MgPd8 (I4/mmm), (100) surface, 8.3 Å film by r2SCAN+SOC → density of states within about 0.2 eV of the Fermi level 1.354 states/eV per atom
NbCuSe2 (P6_3mc), (11-20) face, d_slab = 5.3 Å by r2SCAN → density of states within about 0.2 eV of the Fermi level 0.430 states/eV per atom
MnPd2Ga, (100) thin film, film thickness ca. 8 Å, Miller indices {110} in the underlying tetragonal lattice, Cd substitution at the outermost Ga positions by HSE06 (remark: doubtful) → density of states within about 0.2 eV of the Fermi level 0.306 states/eV per atom, spin polarisation near the Fermi level 2.98 %
LaTi2Ga4 (I4/mmm), (100) surface, 6.8 Å film by HISS → density of states within about 0.2 eV of the Fermi level 0.767 states/eV per atom
La2C2O (C2/c), (010) surface, 6.4 Å film by HSE06 → density of states within about 0.2 eV of the Fermi level 0.353 states/eV per atom
TiRuPtAl (P4mm) by MS1 → density of states within about 0.2 eV of the Fermi level 0.395 states/eV per atom, mean Fermi velocity 3.947 10⁵ m/s
CrMn2Al (P4/mmm) by r2SCAN (remark: doubtful) → density of states within about 0.2 eV of the Fermi level 1.025 states/eV per atom, mean Fermi velocity 1.886 10⁵ m/s, spin polarisation near the Fermi level -2.82 %, largest spin moment on one atom 2.425 μB
MgAg2Cu (I-4m2) by r2SCAN+rVV10 → density of states within about 0.2 eV of the Fermi level 0.278 states/eV per atom, mean Fermi velocity 12.73 10⁵ m/s
CaPt4Ge2 (P4_2/mnm), (001) face, d_slab = 7.9 Å by PBEsol → density of states within about 0.2 eV of the Fermi level 0.431 states/eV per atom
AuIn3, (100) film, about 10 Å thick, with Cu for the outermost In by r2SCAN (remark: doubtful: the cells may differ in a second way, such as a distortion that only some of them made, so their differences needn't come from the stated change) → density of states within about 0.2 eV of the Fermi level 0.445 states/eV per atom
MgPtPdGe (F-43m), (110) face, d_slab = 4.4 Å by r2SCAN → density of states within about 0.2 eV of the Fermi level 0.563 states/eV per atom
Zr3RhPd2Al3 (P-62m) by BEEF-vdW → density of states within about 0.2 eV of the Fermi level 0.672 states/eV per atom
Ti2NbMoC4 (R-3m), (11-20) face, d_slab = 7.7 Å by LDA → density of states within about 0.2 eV of the Fermi level 0.439 states/eV per atom
Sr3Mg2Al4 (C2/m), (010) face, d_slab = 4.8 Å by r2SCAN → density of states within about 0.2 eV of the Fermi level 0.520 states/eV per atom
ScNi2Sb (Fm-3m), (110) face, d_slab = 4.4 Å by PBEsol (remark: doubtful) → density of states within about 0.2 eV of the Fermi level 0.774 states/eV per atom
Pt6Ge3Si (Amm2) by r2SCAN+SOC → density of states within about 0.2 eV of the Fermi level 0.397 states/eV per atom